Calculated properties

When orthorhombic LiGaH4 (Cmcm) is calculated with HSE06, the theoretical least direct gap is 6.30 eV and the theoretical band gap with spin-orbit coupling is 5.67 eV. When tetragonal RbTl2Cu2F7 (I4/mmm) is calculated with HSE06, the theoretical least direct gap is 3.70 eV.